Calculated properties

With r2SCAN meta-GGA, we obtain for rhombohedral Li4RaP2 (R-3m, #166) a conduction-band effective mass of 0.43 m_e.

Calculations on Gd3ONTe2 (Pnma) with r2SCAN meta-GGA yield a conduction-band effective mass of 0.81 m_e.

Calculations on monoclinic Na2Mg2(C2O4)3·2H2O (P2_1/c, #14) with r2SCAN+rVV10 yield a conduction-band effective mass of 11.00 m_e.

With r2SCAN meta-GGA, we obtain for Na3Cr3SnSe8 (R-3m) a conduction-band effective mass of 0.21 m_e.